First-principles data

HfSnO4 (space group P-3m1, #164), +2% biaxial strain in the (0001) plane, other dimensions held by PBE+D3(BJ) → mean nearest-neighbor separation 2.128 angstrom, min. Sn–1NN distance 2.138 angstrom, longest Sn bond length in the first coordination shell 2.138 angstrom
Ta2NbN3 (space group P-6, #174), -3.6% biaxial strain in the (0001) plane, other dimensions held by PBE → mean nearest-neighbor separation 2.043 angstrom, min. Ta–1NN distance 2.001 angstrom, longest Ta bond length in the first coordination shell 2.124 angstrom